{"formula": "amorphous multicomponent oxide with In, Ga and Zn cations in a mole ratio of 1:2:1", "case": "In atom (bonded to 5 O at 2.08 to 2.28 Å), quenched sample no. 1, free of defects", "xc": "DFT-r2SCAN", "remark": "such values missed their lab check, which had only other elements; a learned potential made the glass", "C_Q (e²qQ/h) of ¹¹⁵In [MHz]": 224, "electric field gradient asymmetry parameter": 0.54}